Calculated properties

According to r2SCAN+SOC, Te substituting for Se in Zr5Pb3Se (P63/mcm) (1 in 4) (remark: doubtful: it includes the strain energy of another functional's geometry) has an energy of substitution of 1.76 eV.